Computed values

BaYZn2Ge2, thin film exposing the (11-20) face, slab thickness of about 8 Å, surface indexed in the ordered cell | DFT-LDA | DOS within ~0.2 eV of E_F 0.674 states/eV per atom
MgPbF6 (R-3), Bi(Pb) defect, 1 out of 4 | DFT-LDA | net spin magnetization integrated over the cell 0.999 μB | highest spin moment of any atom 0.221 μB